crystal; symmetry; case; theory; absorption onset (α = 1 μm⁻¹) [eV]
monoclinic NbCsI6; C2/c, monoclinic; gap: HSE06, wavelength: 589, thickness: 500; r²SCAN+rVV10 with independent particles and HSE06's gap, where absorption reaches 1 per μm; 1.25